rVV10 run on ZrSn3S6Te2 (space group P3m1) finished: density of states within about 0.4 eV of the Fermi level = 0.256 states/eV per atom, shear modulus (Hill average) = 16.05 GPa, Young's modulus (Hill average) = 41.69 GPa, elastic constant C11 = 87.05 GPa, elastic constant C12 = 36.14 GPa, elastic constant C13 = 16.43 GPa